[PET-MAD-S 1.6 (machine-learned potential)] ScGaAl2N4 [#156], -1.5% biaxial strain in the (0001) plane: energy relative to the unstrained cell = 6.317 meV/atom, mean in-plane stress, positive in tension = -5.972 GPa
[MACE-MPA-0 (machine-learned potential)] KZnF3 fluoroperovskite, -1.6% uniaxial strain along [001]: energy relative to the unstrained cell = 1.052 meV/atom, uniaxial stress, positive in tension = -1.513 GPa